{"formula": "U2O2Te", "sg": "I4/mmm", "case": "(101) surface, 3.7 Å film", "xc": "PBEsol+U", "conduction band minimum below the vacuum level [eV]": 1.87}
{"formula": "ordered Mo₀.₂₅W₀.₇₅SSe", "sg": "#6", "xc": "rev-vdW-DF2", "calculated band gap [eV]": 0.87}
{"formula": "In₃AsSb₂", "sg": "#12", "xc": "r²SCAN", "average volume per atom [Å^3/atom]": 27.5}
{"formula": "Ra₂ZrO₄", "sg": "#139", "xc": "r²SCAN", "remark": "doubtful", "average electron effective mass [m0]": 0.58}
{"formula": "Ba₂NbN₃(001) surface", "sg": "#15", "case": "19.7 Å film", "xc": "GGA-PBEsol", "calculated smallest valence-to-conduction band gap at the same k-point [eV]": 1.875}
{"formula": "ScNi₂Si", "sg": "#194", "case": "Ni_Si⁰, 32-atom cell", "xc": "HSE", "D(E) averaged from about 0.4 eV below to about 0.4 eV above EF [states/eV per atom]": 0.421}
{"formula": "Si₂CN₄", "sg": "#41", "case": "Ni_Si, 25% Ni", "xc": "HSE", "calculated widest gap in the density of states around EF [eV]": 3.361, "calculated energy gap between occupied and unoccupied states [eV]": 0.293, "maximum atom-resolved spin moment [Bohr magnetons]": 1.833}
{"formula": "MgYAu₂", "sg": "#194", "case": "Mn_Mg, 1 in 8", "xc": "PET-OMat-S (machine-learned potential)", "substitution energy E_sub [eV]": 1.11}
{"formula": "TiNbAlN(112̄0) surface", "sg": "#187", "case": "6.0 Å film", "xc": "HSE", "remark": "doubtful: it includes the strain energy of another functional's geometry", "surface energy γ [J m⁻²]": 2.30}
{"formula": "CoPt2Ni2Si4", "sg": "P3m1", "case": "(11-20) surface, 3.9 Å film", "xc": "HISS", "remark": "doubtful: it includes the strain energy of another functional's geometry", "surface energy γ [J m⁻²]": 1.54}
{"formula": "In₂Au₄SbBi", "sg": "#139", "case": "Vac_In⁰, 32-atom cell", "xc": "r2SCAN-L", "D(E) averaged from about 0.4 eV below to about 0.4 eV above EF [states/eV per atom]": 0.424}
{"formula": "TiMo₈", "sg": "#139", "xc": "PET-OMat-S (machine-learned potential)", "single-crystal elastic constant C44 [GPa]": 80.67, "Poisson's ratio (Voigt–Reuss–Hill average)": 0.316, "aggregate compressional wave velocity VP [km s⁻¹]": 6.170, "vt (polycrystal) [km s⁻¹]": 3.199, "θD from elastic constants [K]": 425.1}